Computed values

Within DD-PBE0 on HSE06 geometries, Na on Sr's site next to Sc on Ti's site in tetragonal SrTiO3 (space group I4/mcm) (charge -1, spin 1/2, about C1 symmetry, nucleus: Sr with 12 O at 2.63 to 2.88 Å, 2.87 Å from the atom with the most spin) (remark: this charge is never the stable one; some of the distortion may be the host's own) is found to have a nuclear quadrupole coupling constant of ⁸⁷Sr of 6.54 MHz and a net spin within the atom's Voronoi cell of -0.002 electrons.